First-principles data

DFT-r2SCAN predicts that a Ga atom (bonded to 4 O; 3.50 Å from the defect) at an O vacancy holding two H (charge +2; as one H on metal and a hydroxyl; the missing O was bonded to 1 In, 1 Ga and 1 Zn; nearest metals Ga at 1.6 Å, Zn at 2.0 Å, Zn at 3.0 Å, In at 3.0 Å and In at 3.6 Å) in low-density amorphous structure of InGaZnO4 at 5.24 grams per cubic centimetre (remark: not checked against measurements; a learned potential made the glass; without the cell's charged background, about 0.2 eV higher per unit of positive charge; with the core hole its sign may differ) has an initial-state contribution to the Ga 1s binding energy shift from the average over Ga atoms in the defect-free film of 0.13 eV and a Ga 1s binding energy shift in the initial-state approximation, relative to the same atom without the defect of 0.01 eV.